Simulation summary

When SnSbO4 (space group Cmmm, #65) (calculated at 300 K) is calculated with DFT-r2SCAN, the wavenumber below which vibrational modes carry 50% of the heat current is 78 cm^-1 and the wavenumber below which vibrational modes carry 90% of the heat current is 313 cm^-1.